Simulation summary

In at the Rh Σ3 (112)[1-10] symmetric tilt GB (fcc), substituting on the most compressed Rh site, one solute atom per 0.71 nm² by DFT-r2SCAN (remark: this method missed its lab check) => segregation energy from a substitutional site in bulk Rh (negative if bound) 0.15 eV